Simulation summary

| Formula | Symmetry | Method | Remark | Result |
|---|---|---|---|---|
| Li3La3W2O12 | P1 | HSE06 | - | calculated minimum direct energy gap 4.70 eV |
| KC2N3 | Cm | r²SCAN | - | ρ_calc 2.17 g cm⁻³; cohesive energy 5.32 eV per atom |
| CuFeF4 | Pc | r2SCAN+U | - | largest atomic magnetic moment 3.53 μ_B; magnetic polarization J 0.00 T; FM stabilisation energy against the most favourable competing order -5 meV per magnetic atom |
| LiGeCl3 | R3c | HSE06 | - | calculated minimum direct energy gap 4.42 eV |
| CeV2Si2N | P4/mmm | PBE | - | G 107.6 GPa; tensile modulus 265 GPa |
| Zr6AlSi | Pm-3 | r²SCAN | - | net magnetization 0.18 μ_B/atom |
| Ge3O4F4 | Cm | r2SCAN+rVV10 | - | ρ_calc 4.64 g cm⁻³; E_hull (compound itself excluded from the hull) 40 meV atom⁻¹; cohesive energy 4.64 eV per atom |
| TiVGaC | P-3m1 | r²SCAN | - | G 129 GPa; tensile modulus 309 GPa |
| CsAgCoF5 | C2/c | r²SCAN | - | ρ_calc 4.92 g cm⁻³; E_hull (compound itself excluded from the hull) 9 meV atom⁻¹; cohesive energy 3.79 eV per atom |
| CoF3·2H2O | C2/m | r2SCAN+rVV10 | - | largest atomic magnetic moment 3.05 μ_B; magnetic polarization J 0.00 T; FM stabilisation energy against the most favourable competing order -105 meV per magnetic atom |
| Cs3NiO2(O2)2 | P-1 | r2SCAN+U | - | calculated minimum direct energy gap 0.55 eV |
| EuMgF4 | Cmc21 | r2SCAN+rVV10 | the magnetic order is undecided | net magnetization 1.17 μ_B/atom |